Calculations on the (100) facet of alpha-tetraselenium tetranitride with RPBE yield a DFT (RPBE) adsorption energy for H* of -0.09 eV. With RPBE, we obtain for the (0001) facet of Ir7N2 (space group P-3m1) a DFT (RPBE) adsorption energy for H* of -0.66 eV. Calculations on the (107) facet of ruthenium monosilicide (space group I4/mmm) (slab: large) with RPBE yield a DFT (RPBE) adsorption energy for H* of -0.61 eV. With RPBE, we obtain for the (111) surface of Cu2NiAl (space group P4/mmm) (slab: large) a DFT (RPBE) adsorption energy for H* of -0.30 eV, a RPBE Ead(CH3) of 1.11 eV and a RPBE adsorption energy of H relative to that of CH3 of -1.42 eV. Calculations on the (021) facet of ZrSi2-type hafnium digermanide with RPBE yield a DFT (RPBE) adsorption energy for H* of 0.07 eV. With RPBE, we obtain for the (0001) facet of Pt4Cu3Au12 (space group P6_3/m) (slab: large) a DFT (RPBE) adsorption energy for H* of -0.36 eV, a DFT (RPBE) adsorption energy for S* of -0.78 eV and a RPBE adsorption energy difference E_ads(H) − E_ads(S) of 0.42 eV. Calculations on the (001) facet of TaRu2 (space group I4/mmm) (slab: large) with RPBE yield a DFT (RPBE) adsorption energy for H* of -0.37 eV. Calculations on the (111) facet of LiCoAl2 (space group Fm-3m) with RPBE yield a DFT (RPBE) adsorption energy for H* of -0.43 eV.